Calculated properties

HSE06 + Boltzmann transport with a constant mean free path gives Y6Pt13Al4 (space group Im-3m) (r2SCAN structure) (remark: not checked against measurements) a transverse orbital magnetoresistance Δρ/ρ (averaged over three axes, with field times mean free path at 100 T nm) of 2.7 %, a transverse orbital magnetoresistance Δρ/ρ (averaged over three axes, with field times mean free path at 1000 T nm) of 58 %, a longitudinal orbital magnetoresistance Δρ/ρ (averaged over three axes, with field times mean free path at 100 T nm) of 1.4 % and a longitudinal orbital magnetoresistance Δρ/ρ (averaged over three axes, with field times mean free path at 1000 T nm) of 29 %.
PBEsol + Boltzmann transport with a constant mean free path predicts that NaSb$_3$Zn$_4$ (space group P6$_3$/mmc) (r2SCAN structure) (remark: not checked against measurements; its Fermi surface is small, so slight doping could change this greatly; it has a gap, or nearly one, in some functional, so may be no metal) has a transverse orbital magnetoresistance Δρ/ρ (averaged over three axes, with field times mean free path at 100 T nm) of 10 %, a transverse orbital magnetoresistance Δρ/ρ (averaged over three axes, with field times mean free path at 1000 T nm) of 200 %, a longitudinal orbital magnetoresistance Δρ/ρ (averaged over three axes, with field times mean free path at 100 T nm) of 3.9 % and a longitudinal orbital magnetoresistance Δρ/ρ (averaged over three axes, with field times mean free path at 1000 T nm) of 23 %.